Within PBEsol, Cu3TaTi3 [R3m] is found to have a DOS within ~0.2 eV of EF of 1.032 states/eV per atom.

Within PBEsol+DMFT, MoSe2 [Pa-3] is found to have a largest lasting magnetic moment of any d shell in the paramagnetic regime of 1.666 μB and an instantaneous d-shell moment (maximum over sites) of 2.310 μB.

Fe2NiRh6Ti3 [C2/m] was studied in r²SCAN, where its DOS within ~0.4 eV of EF equals 0.584 states/eV per atom, its spin polarization ratio near the Fermi energy equals -44.55 % and its maximum local spin moment equals 3.358 μB.

Cd5S2Te4Zn [Cm] was studied in Stillinger-Weber (force field) (remark: without LO-TO splitting), where its maximum zone-center phonon frequency (no LO-TO splitting) equals 396 cm-1.

Within HSE06, CdK2 [P6/mmm] is found to have a c13 of 1.44 GPa, a c33 of 16.35 GPa, a c44 of 0.76 GPa, a Poisson's ratio (Voigt–Reuss–Hill average) of 0.401, a longitudinal sound velocity vl (polycrystalline) of 1.867 km s⁻¹ and a S-wave velocity of the polycrystalline material of 0.759 km s⁻¹.

Within PBEsol+DMFT, 4H-NbSe2 [P-6m2] is found to have a largest lasting magnetic moment of any d shell in the paramagnetic regime of 0.276 μB, an instantaneous d-shell moment (maximum over sites) of 1.712 μB and a quasiparticle mass renormalization of 1.196.

ClLa2O4Sm [P4/mmm] was studied in PBEsol, where its DOS within ~0.2 eV of EF equals 0.750 states/eV per atom, its spin polarization ratio near the Fermi energy equals 100 % and its maximum local spin moment equals 4.978 μB.

Within PET-MAD-S 1.6 (machine-learned potential), Br4Cs2F2Pb [I4/mmm] is found to have a ΔHf of -1.80 eV per atom.

Al4MgRh5 [P4/mmm] was studied in PBEsol, where its c33 equals 313.7 GPa, its c44 equals 112.0 GPa, its Poisson's ratio (Voigt–Reuss–Hill average) equals 0.253, its longitudinal sound velocity vl (polycrystalline) equals 6.466 km s⁻¹, its S-wave velocity of the polycrystalline material equals 3.718 km s⁻¹ and its elastic-constant Debye temperature TD equals 517.6 K.

Within r²SCAN, CoFeZn [P63/mmc] (lattice parameters set to FeCoSi values) is found to have a DOS within ~0.2 eV of EF of 0.736 states/eV per atom, a spin polarization ratio near the Fermi energy of -52.78 % and a maximum local spin moment of 2.753 μB.

HfVMoGa4 [I-4m2] was studied in PBEsol, where its ΔHf equals -0.35 eV per atom.

Within GW (G0W0 from PBE), F6Te [Im-3m] (P = 6 GPa) is found to have a computed direct band gap of 9.749 eV.